r²SCAN gives SnCSi in Imm2 a longest distance from C to its first shell of neighbours of 2.231 Å. r²SCAN gives Si7C in Amm2 a longest distance from C to its first shell of neighbours of 2.135 Å. r²SCAN gives Si3CSn2 in Imm2 (-1.5% biaxial strain in the (100) plane) a longest distance from C to its first shell of neighbours of 2.274 Å and a strain normal to the (100) plane of 1.023 %. r²SCAN gives Ti6Al3C2N in Cm ((010) plane strained biaxially by -2.4%) a longest distance from C to its first shell of neighbours of 2.102 Å and a strain normal to the (010) plane of 1.192 %. r²SCAN predicts that AgC2N3 (silver(I) dicyanamide) in Pnma ((001) plane strained biaxially by +1%) has a longest distance from C to its first shell of neighbours of 1.288 Å. r²SCAN predicts that Ge7C in Amm2 has a longest distance from C to its first shell of neighbours of 2.243 Å. r²SCAN predicts that SiC (carborundum) in I212121 has a longest distance from C to its first shell of neighbours of 1.635 Å. PBEsol gives monoclinic AgCNS (under 8 GPa pressure) a longest distance from C to its first shell of neighbours of 1.169 Å and a change in volume of -18.56 %.